{"formula": "pristine monoclinic HfO₂(1̄11)", "case": "surface Hf atom (bonded to 6 O, and to N of the adsorbate; 0.8 Å below the adsorbate-free surface's top heavy atom) beside intact adsorbed SiMe3(NMe2), coverage 0.76 per nm²", "xc": "r2SCAN+rVV10", "shortest Hf–O bond length [Å]": 1.99, "largest bonded Hf–O distance [Å]": 2.30, "distance from surface Hf to the bonded N atom of the adsorbate [Å]": 2.51}
{"formula": "(100) surface of fcc aluminum roughened by randomly placing 0.5 ML of aluminum atoms on lattice sites", "case": "mean of 2 samples, 128 Å² surface cell", "xc": "r2SCAN", "remark": "not checked against measurements", "share of surface-reflected electrons that conserve k∥": 0.41, "interband reflection probability of electrons": 0.08}
{"formula": "a free-standing (110) film of 8 cation layers cut from tetragonal (P42/nmc) ZrO2", "case": "indexed on a 3.6 × 3.6 × 5.2 Å cell, with 2 H2O taken up on each face per 26 Å² cell", "xc": "PBEsol on r2SCAN+rVV10 geometries", "remark": "the same calculation in r2SCAN+rVV10 missed its lab check", "surface energy (mean of both faces, relative to the crystal and free H2O at 0 K) [J/m2]": -0.29, "adsorption energy per H₂O relative to the bare film (negative if favorable) [eV]": -1.678}
{"formula": "α-gallium nitride", "case": "interstitial Si", "xc": "HSE06", "remark": "a further charge may be stable; a lower state may be missing; this method missed its lab check", "highest stable defect charge state [e]": 4, "lowest charge state that is stable [e]": 0.00}
{"formula": "c-boron phosphide", "case": "interstitial Cr, neutral", "xc": "r2SCAN + T-matrix and Boltzmann transport", "remark": "this method missed its lab check", "defect concentration nd that lowers κL by 10% at room temperature [cm^-3]": 3.1e+18, "defect concentration nd that lowers κL by 50% at room temperature [cm^-3]": 4.5e+19}
{"formula": "aq. HO₂⁻ oxidation of Ge(SiH₃)(OH)₂-SiH₃ (Ge-Si bond, cluster model for SiGe)", "case": "4 further explicit waters, etchant at 1 mol/L, multistep oxidation", "xc": "ωB97M-V/C-PCM//B3LYP-D4", "remark": "this method missed its lab check", "ΔG(separated reactants → reactant complex) at 25 °C [kJ mol⁻¹]": 0.2, "free energy of the Si–O bond-forming transition state TS1 relative to the isolated reactants at 25 °C [kJ mol⁻¹]": 9.8, "ΔG(INT) vs. separated reactants (bond intact, 25 °C) [kJ mol⁻¹]": -2.9, "Gibbs energy of the second transition state relative to the separated reactants (Ge-O forms, Ge-Si breaks, O-O breaks and H transfer, 25 °C) [kJ/mol]": 3.7, "G_rel of the product complex (25 °C, reference: infinitely separated reactants) [kJ mol⁻¹]": -473.7}
{"formula": "Σ3 (111)[1-10] symmetric tilt grain boundary in rock-salt ZrN", "xc": "RPBE", "remark": "not checked against measurements; sensitive to the k-points", "GBE (grain boundary energy) [J/m2]": 0.104}
{"formula": "amorphous indium gallium zinc oxide with an atomic ratio of In:Ga:Zn = 5:1:3", "case": "In atom (bonded to 5 O at 2.09 to 2.18 Å), defect-free, quenched sample 3", "xc": "r2SCAN", "remark": "such values missed their lab check, which had only other elements; a learned potential made the glass", "¹¹⁵In nuclear quadrupole coupling constant (C_Q) [MHz]": 253, "electric-field-gradient (EFG) asymmetry η": 0.86}
{"formula": "amorphous indium gallium zinc oxide with an atomic ratio of In:Ga:Zn = 2:1:2", "case": "Ga atom (bonded to 4 O; 3.77 Å from the defect) at an O vacancy holding one H (charge -1; as H on metal; the missing O was bonded to 1 In, 1 Ga and 1 Zn; nearest metals Ga at 1.8 Å, Zn at 2.0 Å, In at 2.5 Å, Zn at 3.0 Å and Zn at 3.3 Å)", "xc": "HSE06 on r2SCAN geometries", "remark": "such values missed their lab check; a learned potential made the glass; it may ionize in a larger cell; metals trap two of the electrons, and in HSE06 such forms are almost never as stable as charge +1; includes a lasting rearrangement of the glass", "⁷¹Ga QCC (C_Q) [MHz]": -22.8}
{"formula": "CO adsorbed on hydroxylated β-Ga2O3(010), with 5.8 terminal OH and 5.8 bridging OH per nm²", "case": "coverage 0.73 per nm², intact", "xc": "ωB97M-V//r2SCAN+rVV10", "remark": "not checked against measurements", "Ead (negative values indicate attraction to the surface) [eV]": -0.26}
{"formula": "Se + Sb system (two neutral atoms in free space)", "case": "lowest electronic state found, relative to the separate atoms", "xc": "scalar-relativistic ωB97M-V", "remark": "not checked against measurements", "interatomic potential at 1.3 Å [eV]": 55.76, "interatomic potential at 1.4 Å [eV]": 36.35, "interatomic potential at 1.5 Å [eV]": 23.02, "interatomic potential at 1.6 Å [eV]": 13.81, "interatomic potential at 1.8 Å [eV]": 3.277, "interatomic potential at 2 Å [eV]": -1.243}
{"formula": "Au", "sg": "Fm-3m", "case": "Hf on Au's site at the intrinsic stacking fault on (111), relative to its site in the bulk", "xc": "r2SCAN (VASP)", "remark": "not checked against measurements", "E_seg (hexagonal stacking, 1.2 Å from the fault midplane) [eV]": 0.036, "E_seg (cubic stacking, 3.6 Å from the fault midplane) [eV]": 0.001, "E_seg (cubic stacking, 6.0 Å from the fault midplane) [eV]": 0.007, "E_seg (cubic stacking, 10.7 Å from the fault midplane) [eV]": 0.004}
{"formula": "diamond (carbon)", "case": "interstitial Li, charge -1, no free-carrier scattering, 1e20 defects/cm³", "xc": "r2SCAN + T-matrix and Boltzmann transport", "remark": "this method missed its lab check on dopants that give free carriers", "phonon thermal conductivity kph at room temperature for a Casimir length of 20 nm [W/m-K]": 61.9, "phonon thermal conductivity kph at room temperature for a Casimir length of 100 nm [W/m-K]": 168, "phonon thermal conductivity kph at room temperature for a Casimir length of 1000 nm [W/m-K]": 386}
{"formula": "Al8Mo3", "sg": "C2/m", "case": "interstitial Mo, cell with β = 101°", "xc": "r2SCAN + transition-state theory with r2SCAN vibrations", "remark": "this method missed its lab check on diffusion in compounds; its lowest form is Mo on Al's site plus Al interstitial; a lower path may exist; the path runs obliquely to this direction", "lg D of the migrating defect in the [001] direction (c axis), D in cm² s⁻¹, 300 °C": -12.4}
{"formula": "hexagonal LaCuSn", "sg": "P6₃/mmc, no. 194", "case": "r2SCAN structure", "xc": "r2SCAN + Boltzmann transport with a constant relaxation time", "remark": "this method missed its lab check on Hall coefficients for a constant mean free path; the mean Hall coefficient's sign depends on the scattering that is assumed; so anisotropic that a polycrystal's value can lie far from the mean", "initial slope dρ_H/dB of the ordinary Hall resistivity for B ∥ a at 295 K (negative if electron-like) [×10⁻¹⁰ m³/C]": 34.0, "ordinary weak-field Hall coefficient at 295 K with the field along the c axis (negative for electron-like carriers) [×10⁻¹⁰ m³/C]": 31.9, "ordinary Hall coefficient R0 in the weak-field limit at 295 K, averaged over directions (negative for electron-like carriers) [×10⁻¹⁰ m³/C]": 33.3}
{"formula": "hydroxylated MgO(111), with 13.1 bridging OH per nm²", "case": "band of the Hf-O stretch of O bonded to Hf and three Mg (mixed with the skeletal bend at Mg bonded to six O; bend of OH bonded to three Mg; one mode per cell) at the reacting site after the step O-H* + HfCl4 → O-HfCl3* + HCl, 0.9 nm² cell", "xc": "r2SCAN+rVV10", "remark": "the product may have lower forms", "mean internuclear distance r of the bonds taking part in the stretch [Å]": 1.930, "Cartesian harmonic force constant k coupling the two atoms along their bond [eV/Å²]": 19.7, "contribution of the assigned motion to the band [%]": 46}
{"formula": "indium-doped germanium (Fd-3m) with a substitutional dopant concentration of 8.1×10²⁰ cm⁻³ (1.85 at.%)", "case": "periodic array of neutral dopants, at the undoped r2SCAN lattice, no spin-orbit coupling, conduction band edge taken at L", "xc": "HSE06 on r2SCAN geometries", "remark": "not checked against measurements", "shift caused by doping in the lowest of the levels split from the top of the valence band [eV]": -0.710, "spectral weight of the lowest sublevel of the split valence band edge [%]": 9, "valence band edge shift due to doping (second split component from the bottom) [eV]": 0.208, "spectral weight of the second-lowest VBM-derived level [%]": 89}
{"formula": "bilayer of H-WSTe (Te-W-S from the bottom) on MoSe2 in AbA BcB stacking", "case": "sites lettered from the bottom, anions in capitals, strained to a common lattice", "xc": "optB86b-vdW", "remark": "not checked against measurements; sensitive to the choice of valence shells", "vdW gap d_vdW (atomic plane to atomic plane) [Å]": 3.404}
{"formula": "the gas-phase dissociative ionization e⁻ + ZrCpCl2 → ZrCl2⁺ + Cp + 2 e⁻", "xc": "B2GP-PLYP-D3(BJ)//ωB97X-D3(BJ)", "remark": "not checked against measurements", "thermochemical reaction threshold ΔE(0 K) [eV]": 12.17}
{"formula": "Ge atom dissolved interstitially in amorphous Al₂O₃", "case": "charge +4, mean over cells' lowest sites", "xc": "r2SCAN", "remark": "this method missed its lab check; a learned potential made the glass", "shortest Ge–X distance (X = any atom) [Å]": 1.75}
{"formula": "amorphous InGaZnO4 of low density (5.53 g/cm³)", "case": "O atom (bonded to 1 In, 1 Ga and 2 Zn at 1.85 to 2.28 Å), defect-free, quenched sample 1", "xc": "r2SCAN with semicore states", "remark": "such values missed their lab check; a learned potential made the glass", "¹⁷O C_Q [MHz]": 2.95}
{"formula": "initially pristine wurtzite ZnO(101̄0) with HF adsorbed at 1.5 nm⁻²", "case": "1.34 nm² cell", "xc": "HSE06//r2SCAN+rVV10", "vacuum potential energy step change from the unmodified surface, relative to the deep-slab potential [eV]": 0.63}
{"formula": "Al(C2H5)Br adsorbed on Al-terminated Al3Ti(110)", "xc": "rev-vdW-DF2", "shortest Al–Ti bond length between adsorbate and surface [Å]": 2.67, "nearest-neighbor distance from adsorbate Al to surface Al [Å]": 2.87, "shortest Br–Al bond length between adsorbate and surface [Å]": 2.55, "d_Al–Br of the adsorbed species [Å]": 2.59, "d_Al–C of the adsorbed species [Å]": 1.99, "maximum C–H bond distance in the adsorbate [Å]": 1.11}
{"formula": "4H-silicon carbide", "sg": "P6₃mc, no. 186", "case": "Ir at the Si position, on the hexagonal site of Si, net spin 0 μB at charge +1 and 1 μB at charge 0", "xc": "r2SCAN", "remark": "this method missed its lab check", "E(+1/0) - E_VBM [eV]": 1.45, "E_CBM - E(+1/0) [eV]": 1.16}